DFT results

| compound | space group | theory | mean free path of conduction electrons at 300 K with the r2SCAN meta-GGA [nm] |
|---|---|---|---|
| Zr2Si3Te | Cmcm | phonons alone in r2SCAN, at 300 K | 11.8 |
| LaCoGe2Si | I4mm | phonons alone in r2SCAN, at 300 K | 9.1 |
| ThIrGa | P-62m | phonons alone in r2SCAN, at 300 K | 4.0 |
| Mg2Rh4TlSn | P4/mmm | phonons alone in r2SCAN, at 300 K | 55.0 |
| ScMgAu3 | I4mm | phonons alone in r2SCAN, at 300 K | 9.7 |
| ScIr3B | Pm-3m | phonons alone in r2SCAN, at 300 K | 5.3 |
| Li2PtH2 | Immm | phonons alone in r2SCAN, at 300 K | 55.5 |
| SrMg2Zn2 | I4/mmm | phonons alone in r2SCAN, at 300 K | 10.0 |
| ZrNbTc | I4mm | phonons alone in r2SCAN, at 300 K | 9.0 |
| Pd3In | Pm-3m | phonons alone in r2SCAN, at 300 K | 13.0 |
| MgHf | P4/nmm | phonons alone in r2SCAN, at 300 K | 16.4 |
| Li5BCH2 | P-6m2 | phonons alone in r2SCAN, at 300 K | 12.9 |
| LiRhAl2 | Fm-3m | phonons alone in r2SCAN, at 300 K | 10.4 |
| Sc2TcAg | P4/mmm | phonons alone in r2SCAN, at 300 K | 10.1 |
| Ti2P | P-62m | phonons alone in r2SCAN, at 300 K | 2.0 |
| CaRuH3 | Pm-3m | phonons alone in r2SCAN, at 300 K | 65.3 |
| BaAl2Si2 | I4/mmm | phonons alone in r2SCAN, at 300 K | 12.2 |
| BaPdSn3 | I4mm | phonons alone in r2SCAN, at 300 K | 10.7 |
| SrNiP | P63/mmc | phonons alone in r2SCAN, at 300 K | 8.1 |
| KPdH2 | Cmcm | phonons alone in r2SCAN, at 300 K | 6.0 |
| LiLaBiSb | P4/nmm | phonons alone in r2SCAN, at 300 K | 11.8 |
| LaRu2Si2 | I4/mmm | phonons alone in r2SCAN, at 300 K | 10.5 |
| CaCu2Si2 | I4/mmm | phonons alone in r2SCAN, at 300 K | 14.8 |
| tungsten phosphide | P-6m2 | phonons alone in r2SCAN, at 300 K | 10.7 |
| LiYZn4 | Cmmm | phonons alone in r2SCAN, at 300 K | 6.0 |
| Ti4InC2S | P-6m2 | phonons alone in r2SCAN, at 300 K | 15.5 |
| LiCa2Mg3 | P63/mmc | phonons alone in r2SCAN, at 300 K | 12.5 |
| TiBeGe | P63/mmc | phonons alone in r2SCAN, at 300 K | 15.3 |
| HfGeS | P4/nmm | phonons alone in r2SCAN, at 300 K | 19.0 |
| Nb2BeBP | P-6m2 | phonons alone in r2SCAN, at 300 K | 13.1 |
| LaCl | P63/mmc | phonons alone in r2SCAN, at 300 K | 12.3 |
| NaPtH3 | Pm-3m | phonons alone in r2SCAN, at 300 K | 108.4 |